First-principles data

| Formula | Symmetry | Theory | Excess of the smallest direct bandgap over the fundamental bandgap at the DD-r2SCANH level [eV] |
|---|---|---|---|
| BaSrPtH6 | C222_1 | DD-r2SCANH with spin-orbit coupling | 0.05 |
| sulvanite Cu3NbTe4 | P-43m | DD-r2SCANH with spin-orbit coupling | 0.55 |
| CaCO3 | P212121 | DD-r2SCANH | 0.00 |
| cubic perovskite RbMgF3 | Pm-3m | DD-r2SCANH with spin-orbit coupling | 0.03 |
| KClO4 | P4_12_12 | DD-r2SCANH | 0.00 |
| RbNi(SeH)Se | Fmm2 | DD-r2SCANH with spin-orbit coupling | 0.05 |
| LiLuTe2 | P-3m1 | DD-r2SCANH with spin-orbit coupling | 1.14 |
| Cs4SnF6 | Cm | DD-r2SCANH with spin-orbit coupling | 0.46 |
| Ca3Ge2O4Te3 | R3m | DD-r2SCANH with spin-orbit coupling | 0.02 |
| Ca3Y2Te6 | R-3m | DD-r2SCANH with spin-orbit coupling | 0.70 |
| high-temperature monoclinic BiPO4 | - | DD-r2SCANH with spin-orbit coupling | 0.13 |
| LiScBr4 | P2 | DD-r2SCANH with spin-orbit coupling | 0.14 |